With LAK on r²SCAN geometries, we obtain for a Zn atom (bonded to 4 O; 3.93 Å from the defect) at an O vacancy holding two H (charge +2; as one H on metal and a hydroxyl; the missing O was bonded to 4 In; nearest metals In at 2.2 Å, In at 2.2 Å, In at 2.5 Å, Zn at 3.0 Å and In at 3.1 Å) in amorphous multicomponent oxide with In, Ga and Zn cations in a mole ratio of 2:1:3 (remark: such values missed their lab check; a learned potential made the glass; includes a lasting rearrangement of the glass) a ⁶⁷Zn NQCC (C_Q) of -12.6 MHz. Calculations on a Zn atom (bonded to 3 O; to 4 O without the defect; 2.48 Å from the defect) at an O vacancy with one H 3.0 Å away (charge -1; as H on metal; the missing O was bonded to 2 Ga and 2 Zn; the metals nearest to the vacant site are Ga at 1.1 Å, Ga at 1.7 Å, Zn at 2.5 Å, Ga at 3.2 Å and Zn at 3.4 Å) in gallium zinc oxide (amorphous, 2 Ga per 1 Zn) with LAK on r²SCAN geometries (remark: such values missed their lab check; a learned potential made the glass; metals trap two of the electrons; includes a lasting rearrangement of the glass) yield a ⁶⁷Zn NQCC (C_Q) of 43.6 MHz. Calculations on a Zn atom (bonded to 4 O; 3.53 Å from the defect) at an O vacancy holding one H (charge +1; as H on metal; the missing O was bonded to 1 Ga and 2 Zn; nearest metals Ga at 1.8 Å, Zn at 1.9 Å, Zn at 2.6 Å, Zn at 3.4 Å and Ga at 3.4 Å) in amorphous Ga-Zn oxide (Ga:Zn = 1:2) with DFT (r2SCAN) (remark: such values missed their lab check; a learned potential made the glass) yield a ⁶⁷Zn NQCC (C_Q) of 17.4 MHz and an EFG asymmetry parameter η of 0.64. Calculations on a Zn atom (neighbours O at 1.92, 1.94 and 2.01 Å; H at 1.70 Å; nearest metal Zn at 2.70 Å; 1.7 Å from the defect) at an O vacancy holding one H (charge +1; as H on metal; the missing O was bonded to 2 In and 2 Zn; nearest metals Zn at 1.9 Å, Zn at 2.2 Å, In at 2.4 Å, In at 2.4 Å and Zn at 3.1 Å) in indium zinc oxide (amorphous, 1 In per 3 Zn) with HSE06 on r²SCAN geometries (remark: such values missed their lab check; a learned potential made the glass) yield a ⁶⁷Zn NQCC (C_Q) of -11.3 MHz and an EFG asymmetry parameter η of 0.50. Calculations on a Zn atom (bonded to 4 O; 3.78 Å from the defect) at an O vacancy (charge 0; the missing O was bonded to 2 In and 2 Zn; nearest metals In at 1.7 Å, Zn at 2.1 Å, Zn at 2.4 Å, In at 2.6 Å and Zn at 3.2 Å) in indium zinc oxide (amorphous, 1 In per 2 Zn) with LAK on r²SCAN geometries (remark: such values missed their lab check; a learned potential made the glass; it may ionize in a larger cell; the sign means little, as η is near 1) yield a ⁶⁷Zn NQCC (C_Q) of 12.0 MHz. Calculations on a Zn atom (bonded to 4 O; 2.85 Å from the defect) at interstitial H (charge +1; as a hydroxyl; nearest metals Zn at 2.3 Å, Zn at 2.4 Å, Zn at 2.5 Å, Ga at 2.8 Å and Zn at 2.8 Å) in amorphous multicomponent oxide with In, Ga and Zn cations in a mole ratio of 1:3:6 with DFT (r2SCAN) (remark: such values missed their lab check; a learned potential made the glass; the sign means little, as η is near 1) yield a ⁶⁷Zn NQCC (C_Q) of 23.7 MHz and an EFG asymmetry parameter η of 0.98. With LAK on r²SCAN geometries, we obtain for a Zn atom (bonded to 5 O; 3.46 Å from the defect) at an O vacancy holding one H (charge -1; as H on metal; the missing O was bonded to 2 Ga and 1 Zn; nearest metals Zn at 1.7 Å, Ga at 1.7 Å, Ga at 2.1 Å, Zn at 3.4 Å and Ga at 3.5 Å) in gallium zinc oxide (amorphous, 1 Ga per 1 Zn) (remark: such values missed their lab check; a learned potential made the glass; metals trap two of the electrons) a ⁶⁷Zn NQCC (C_Q) of 19.2 MHz. With HSE06 on r²SCAN geometries, we obtain for a Zn atom (neighbours O at 1.90, 1.93 and 2.01 Å; H at 1.82 Å; nearest metal Zn at 2.85 Å; 1.82 Å from the defect) at an O vacancy holding one H (charge +1; as H on metal; the missing O was bonded to 2 In and 2 Zn; nearest metals Zn at 2.0 Å, In at 2.2 Å, Zn at 2.3 Å, In at 2.4 Å and In at 2.8 Å) in indium zinc oxide (amorphous, 1 In per 5 Zn) (remark: such values missed their lab check; a learned potential made the glass) a ⁶⁷Zn NQCC (C_Q) of -27.1 MHz and an EFG asymmetry parameter η of 0.47. Calculations on a Zn atom (neighbours O at 1.97, 1.99, 2.27 and 2.29 Å; H at 1.64 Å; nearest metal Ga at 2.87 Å; 1.64 Å from the defect) at interstitial H (charge -1; as H on metal; nearest metals Zn at 1.6 Å, Zn at 1.7 Å, In at 2.9 Å, In at 2.9 Å and Zn at 3.0 Å) in amorphous multicomponent oxide with In, Ga and Zn cations in a mole ratio of 1:1:4 with DFT (r2SCAN) (remark: such values missed their lab check; a learned potential made the glass; usually not the lowest form at this charge; the sign means little, as η is near 1) yield a ⁶⁷Zn NQCC (C_Q) of -20.9 MHz and an EFG asymmetry parameter η of 0.96. Calculations on a Zn atom (bonded to 4 O; 3.68 Å from the defect) at an O vacancy holding one H (charge -1; as H on metal; the missing O was bonded to 1 Ga and 3 Zn; nearest metals Ga at 1.6 Å, Zn at 1.7 Å, Zn at 2.1 Å, Zn at 2.2 Å and Zn at 3.0 Å) in gallium zinc oxide (amorphous, 1 Ga per 5 Zn) with LAK on r²SCAN geometries (remark: such values missed their lab check; a learned potential made the glass; it may ionize in a larger cell; metals trap two of the electrons, and in HSE06 such forms are almost never as stable as charge +1) yield a ⁶⁷Zn NQCC (C_Q) of 16.9 MHz. With LAK on r²SCAN geometries, we obtain for a Zn atom (bonded to 5 O; to 6 O without the defect; 2.96 Å from the defect) at an O vacancy with one H 3.3 Å away (charge -1; as H on metal; the missing O was bonded to 2 In and 2 Zn; the metals nearest to the vacant site are In at 1.6 Å, Zn at 1.8 Å, Zn at 2.0 Å, Zn at 2.3 Å and Zn at 3.6 Å) in amorphous In-Ga-Zn oxide (In:Ga:Zn = 5:1:6) (remark: such values missed their lab check; a learned potential made the glass; it may ionize in a larger cell; metals trap two of the electrons, and in HSE06 such forms are almost never as stable as charge +1) a ⁶⁷Zn NQCC (C_Q) of 24.3 MHz.